{"formula": "Y2HfZrO7", "sg": "Cm", "xc": "PBE", "directional harmonic mean hole mass ⟨1/m_h*⟩⁻¹ [m0]": 1.737}
{"formula": "Ag2PbGeTe4", "sg": "Ama2", "xc": "LDA", "remark": "doubtful", "CBM effective mass [m0]": 0.57}
{"formula": "WTeSe6", "sg": "R-3", "xc": "PBE", "cell volume per atom [Å3/atom]": 25.5}
{"formula": "tetragonal PbTiO3", "sg": "P4mm", "xc": "mBJ", "theoretical E_g^dir [eV]": 3.121}
{"formula": "AgZn2GaO4", "sg": "P2/m", "case": "+2.4% uniaxial strain along [001]", "xc": "PBEsol", "cell parameter a [angstrom]": 5.404, "cell length b [angstrom]": 2.953, "unit-cell parameter c [angstrom]": 6.394, "density ρ [g/cm^3]": 6.857, "mean nearest-neighbor separation [angstrom]": 2.011, "shortest bond length from Ga to its first coordination sphere [angstrom]": 1.971}
{"formula": "TiSiC2", "sg": "P3m1", "case": "+3% biaxial strain in the (0001) plane, other dimensions held", "xc": "PBEsol", "energy relative to the unstrained structure [meV atom⁻¹]": 27.53, "average in-plane stress (tensile positive) [GPa]": 12.02}
{"formula": "RuNi4Si10", "sg": "R-3m", "xc": "SevenNet-0 (machine-learned potential)", "C44 [GPa]": 16.85}
{"formula": "GaP", "sg": "P63mc", "case": "on the lattice of InP", "xc": "PBE", "theoretical E_gap [eV]": 0.00, "lab value": "unstrained GaP (phase not stated): band gap = 2.2 eV (indirect, at 0 or 4 K)"}